Calculated properties

compound	symmetry	functional	result
K3MnNp2Te6	C2/m	r2SCAN+rVV10	DOS(E_F) (with SOC) 0.20 per eV per atom
Ti4Ir5Ga	P4/mmm	r2SCAN	DOS(E_F) (with SOC) 0.74 per eV per atom
trigonal ScRu3Sn2	P-3m1	r2SCAN	DOS(E_F) (with SOC) 0.30 per eV per atom
tetragonal U2Pt2In	P4/mbm	r2SCAN	DOS(E_F) (with SOC) 1.09 per eV per atom
tetragonal Ta4CrFe3	P4/mmm	r2SCAN	DOS(E_F) (with SOC) 0.61 per eV per atom; spin-orbit-corrected cohesive energy E_coh 5.95 eV per atom
orthorhombic RhPd14Pt	Amm2	r2SCAN	DOS(E_F) (with SOC) 1.28 per eV per atom
monoclinic Y2CuSn2	C2/m	r2SCAN	DOS(E_F) (with SOC) 0.42 per eV per atom
TaZnAl	Imma	r2SCAN	DOS(E_F) (with SOC) 0.08 per eV per atom; spin-orbit-corrected cohesive energy E_coh 4.53 eV per atom
orthorhombic Zr2W3Si4	Pnma	r2SCAN	DOS(E_F) (with SOC) 0.47 per eV per atom; spin-orbit-corrected cohesive energy E_coh 6.40 eV per atom
MnAu6In	C2/m	r2SCAN	DOS(E_F) (with SOC) 0.33 per eV per atom
trigonal SrPtRuO6	P312	r2SCAN	DOS(E_F) (with SOC) 0.47 per eV per atom
cubic Ba3Mg4Au4	I-43m	r2SCAN	DOS(E_F) (with SOC) 0.59 per eV per atom